DFT results

Calculations on MnFe₂Co (I4/mmm) with r2SCAN meta-GGA yield a density of 7.98 g/cm³, an energy above competing phases of 195 meV/atom, a cohesive energy of 4.28 eV/atom and a states at Fermi level of 0.53 per eV per atom.

With r2SCAN+rVV10, we obtain for Al7O2 (P-3m1) a density of 3.04 g/cm³, a cohesive energy of 4.70 eV/atom and a states at Fermi level of 0.268 per eV per atom.

Calculations on Zr₈Hg₅C₆ (P2/m) with r2SCAN meta-GGA yield a density of 9.04 g/cm³, an energy above competing phases of 27 meV/atom, a cohesive energy of 5.63 eV/atom and a states at Fermi level of 0.38 per eV per atom.

With r2SCAN meta-GGA, we obtain for Ti₃AlGeSi₄ (Cmcm) a density of 4.47 g/cm³, an energy above competing phases of 8 meV/atom, a cohesive energy of 5.00 eV/atom and a states at Fermi level of 0.27 per eV per atom.

With r2SCAN meta-GGA, we obtain for HfNbGe (P63/mmc) a density of 10.71 g/cm³, an energy above competing phases of 246 meV/atom, a cohesive energy of 6.01 eV/atom and a states at Fermi level of 0.66 per eV per atom.

With r2SCAN meta-GGA, we obtain for YMgSn (I4/mmm) a density of 5.02 g/cm³, an energy above competing phases of -66 meV/atom, a cohesive energy of 3.71 eV/atom and a states at Fermi level of 0.33 per eV per atom.

With r2SCAN meta-GGA, we obtain for Y₂RhIrW₂O₁₂ (Pc) a density of 8.08 g/cm³, an energy above competing phases of 42 meV/atom and a cohesive energy of 6.32 eV/atom.

Calculations on La₃Co₄Si₂B₂Br (P4/mmm) with r2SCAN meta-GGA yield a density of 6.53 g/cm³, an energy above competing phases of 84 meV/atom, a cohesive energy of 5.15 eV/atom and a states at Fermi level of 0.67 per eV per atom.